DFT results

crystal, space group, case, theory, remark, result
clean m-HfO2(001), -, "surface O atom (bonded to 2 Hf; level with the adsorbate-free surface's top heavy atom) beside intact adsorbed B2H6, θ = 0.95 nm⁻²", r2SCAN on r2SCAN+rVV10 geometries, "the surface is metastable, as it has a lower form; at best metastable, as a reacted form is lower; a bond of the surface opens", "ground-state q_Bader(O) -1.25 e; final-state Bader charge of O, including the core-hole charge -0.75 e"
"silanol-terminated SiO2 (α-cristobalite, (101) face) with 4.9 single ≡Si–OH sites per nm²", -, "surface O atom (bonded to Si, and to Sb of the adsorbate; 0.4 Å below the adsorbate-free surface's top heavy atom) beside the adsorbed product of the step O-Sb(NMe2)2* + H → O-Sb(NMe2)(NMeCH2)* + H2 (earlier: Sb(NMe2)3 binds at O-H and loses NMe2 as HNMe2), θ = 0.61 nm⁻²", r2SCAN on r2SCAN+rVV10 geometries, the product may have lower forms, ground-state q_Bader(O) -1.47 e
hydroxylated hexagonal La2O3(0001) with a surface OH concentration of 10.0 × 10¹⁴ cm⁻², -, "surface O atom (bonded to 3 La, and to Ti of the adsorbate; 1.0 Å below the adsorbate-free surface's top heavy atom) beside the adsorbed product of the step O-H* + TiCl4 → O-TiCl3* + HCl, θ = 0.83 nm⁻²", r2SCAN on r2SCAN+rVV10 geometries, "one of several forms of this termination; the surface is metastable, as it has a lower form; the product may have lower forms", ground-state q_Bader(O) -1.17 e
hafnon (hafnium silicate), -, "defect pair of a P dopant on a Si site and an O monovacancy, charge -3, atom: O with 1 P at 1.71 Å and 2 Hf at 2.14 to 2.31 Å, 1.5 Å from the defect", DFT-r2SCAN, -, O Bader charge q (ground state) -1.39 e; change in O Bader charge relative to the perfect crystal 0.09 e
monoclinic zirconia, -, "defect pair of a Ge dopant on a Zr site and a Ge dopant on a Zr site, q = -2", DFT-r2SCAN, -, atoms-in-molecules (AIM) charge of one oxygen atom 3.0 Å from the defect's center -1.33 e; atoms-in-molecules (AIM) charge of one zirconium atom 3.1 Å from the defect's center 2.67 e; atoms-in-molecules (AIM) charge of one oxygen atom 3.1 Å from the defect's center -1.31 e; atoms-in-molecules (AIM) charge of one oxygen atom 3.3 Å from the defect's center -1.33 e; atoms-in-molecules (AIM) charge of one oxygen atom 3.4 Å from the defect's center -1.30 e; atoms-in-molecules (AIM) charge of one oxygen atom 3.7 Å from the defect's center -1.35 e
cubic Y2O3, Ia-3, "Al on Y's site next to interstitial O, charge 0, on the Y site with 6 O at 2.25 to 2.33 Å, atom: O with 1 O at 1.49 Å, 1 Al at 1.92 Å and 2 Y at 2.46 to 2.61 Å, part of the defect", DFT-r2SCAN, -, O Bader charge q (ground state) -0.82 e; change in O Bader charge relative to the perfect crystal 0.65 e
rutile (titanium dioxide), -, "Ag dopant on a Ti site, q = -3", DFT-r2SCAN, -, average Bader charge of 2 O atoms 2.1 Å from the defect center -1.07 e; average Bader charge of 4 O atoms 2.3 Å from the defect center -1.08 e; average Bader charge of 2 Ti atoms 2.9 Å from the defect center 2.31 e; average Bader charge of 4 O atoms 3.5 Å from the defect center -1.19 e; average Bader charge of 4 Ti atoms 3.5 Å from the defect center 2.30 e; average Bader charge of 2 Ti atoms 3.6 Å from the defect center 2.30 e
sapphire (alumina), -, "defect pair of a C dopant on an Al site and a La dopant on an Al site, q = +1", DFT-r2SCAN, -, atoms-in-molecules (AIM) charge of one oxygen atom 4.2 Å from the defect's center -1.67 e; atoms-in-molecules (AIM) charge of one aluminum atom 4.3 Å from the defect's center 2.50 e; atoms-in-molecules (AIM) charge of one aluminum atom 4.4 Å from the defect's center 2.51 e
Ir(111) slab with a p(2×2) array of O adatoms in threefold fcc positions (¼ monolayer), -, "surface O atom (bonded to 3 Ir, and to Mo of the adsorbate; 0.1 Å below the adsorbate-free surface's top heavy atom) beside intact adsorbed MoOCl4, θ = 0.98 nm⁻²", r2SCAN on r2SCAN+rVV10 geometries, "at best metastable, as a reacted form is lower", "ground-state q_Bader(O) -0.94 e; final-state Bader charge of O, including the core-hole charge -0.69 e"
HfZrO4, Pc, "La on Hf's site next to W on Hf's site, polar orthorhombic phase, Hf and Zr in alternate (001) planes, charge +1, atom: O with 1 W at 1.81 Å, 1 Zr at 2.34 Å and 1 La at 2.49 Å, 1.8 Å from the defect", DFT-r2SCAN, -, O Bader charge q (ground state) -1.11 e; change in O Bader charge relative to the perfect crystal 0.21 e
fluorinated wurtzite ZnO(10-10) (F coverage 11.9 nm⁻²), -, "surface O atom (bonded to 3 Zn; 2.7 Å below the adsorbate-free surface's top heavy atom) beside intact adsorbed EtSH, θ = 0.75 nm⁻²", r2SCAN on r2SCAN+rVV10 geometries, "the surface is metastable, as it has a lower form; a bond of the surface opens", "ground-state q_Bader(O) -1.24 e; final-state Bader charge of O, including the core-hole charge -0.77 e"
bare In0.5Ga0.5As(110), -, "O atom (bonded to C, and to Ga of the surface) of intact adsorbed HCOOH, coverage 0.69 per nm²", r2SCAN on r2SCAN+rVV10 geometries, "the alloy is an ordered stand-in; less sure, as electrons probably drifted into a level that the hole pulls down", "final-state Bader charge of O, including the core-hole charge -0.75 e; adsorbate Bader electron gain in the core-hole state (overstates charge transfer) 0.41"
beta-gallium oxide, -, "defect pair of a Ti dopant on a Ga site and a Ga monovacancy, charge -2, on the Ga site with 4 O at 1.84 to 1.87 Å, atom: O with 2 Ga at 1.83 to 1.93 Å and 1 Ti at 1.99 Å, 1.8 Å from the defect", DFT-r2SCAN, -, O Bader charge q (ground state) -1.27 e; change in O Bader charge relative to the perfect crystal 0.03 e
excess oxygen atom in a-WN, -, "strongest binding site in one cell, W neighbor distances 1.96/1.99/2.02 Å", DFT-r2SCAN, "a most stable site has a host atom moved to another place, and a lower one may have been missed; a learned potential made the glass", O Bader charge -1.14 e; est. partial vol. of O 3.2 Å3; max. host atom displacement (N moves most) 2.61 angstrom
alpha-quartz germanium dioxide, -, "defect pair of a P dopant on a Ge site and a Ge monovacancy, charge -3, atom: O with 1 P at 1.47 Å, 1.5 Å from the defect", DFT-r2SCAN, -, O Bader charge q (ground state) -1.48 e; change in O Bader charge relative to the perfect crystal -0.22 e
rhombohedral lanthanum aluminate, -, "defect pair of an O monovacancy and the H interstitial, q = +1", DFT-r2SCAN, the H fills the vacancy, average Bader charge of 2 O atoms 3.8 Å from the defect center -1.57 e
excess oxygen atom in a-ZrB2, -, "in one cell, at the highest saddle of the easiest endless path, with nearby atoms B 1.49, Zr 2.08, Zr 2.11, Zr 2.15 Å away", DFT-r2SCAN, a learned potential made the glass, O Bader charge -1.55 e; est. partial vol. of O 8.2 Å3; max. host atom displacement (B moves most) 0.68 angstrom
Si(111) slab with every first-layer Si terminated by a single OH, -, "surface O atom (bonded to H, and to In of the adsorbate; accepting 2 H bonds from O, donating an H bond to O; 1.3 Å above the adsorbate-free surface's top heavy atom) beside reacted InMe3 (split into C2H7InO (with OH from the slab, with no bond to the surface) and CH3 (on Si)), θ = 0.87 nm⁻²", r2SCAN on r2SCAN+rVV10 geometries, an idealized termination; other products may be lower, "ground-state q_Bader(O) -1.30 e; final-state Bader charge of O, including the core-hole charge -0.81 e"
cuprite cuprous oxide, -, "defect pair of a Na dopant on a Cu site and a Na dopant on a Cu site, charge 0, atom: O with 3 Cu at 1.83 to 1.86 Å and 2 Na at 2.20 to 2.41 Å, 1.8 Å from the defect", DFT-r2SCAN, -, O Bader charge q (ground state) -1.16 e; change in O Bader charge relative to the perfect crystal -0.06 e
m-HfO2(010) sandwiched by Pt(111) electrodes, -, O atom (bonded to 3 Hf at 1.99 to 2.16 Å; 2.7 Å from the defect's centre; 4.4 Å into the monoclinic HfO2(010) from the electrode's outer plane) at H on O's site (1.7 Å into the monoclinic HfO2(010) from the electrode's outer plane) in a stack, DFT-r2SCAN, one small model of the interface, q_Bader(O) in the ground state -1.32 e; number of extra electrons on the core-ionised atom in bands within approximately 1 eV of the Fermi level 0.00
W(110)/a-SiO2/W(110) (+1.8 O/nm²), -, O atom (bonded to 1 Si at 1.60 Å and 1 La at 2.20 Å with an angle of 137°; bonded to the added La; 4.5 Å into the amorphous SiO2 from the electrode's outer plane) at La on Si's site (3.0 Å into the amorphous SiO2 from the electrode's outer plane) in a stack, DFT-r2SCAN, "one small model of the interface; the stack has a lower, rebuilt form; includes a wider rearrangement of the stack; atoms move off their sites", q_Bader(O) in the ground state -1.53 e; number of extra electrons on the core-ionised atom in bands within approximately 1 eV of the Fermi level 0.00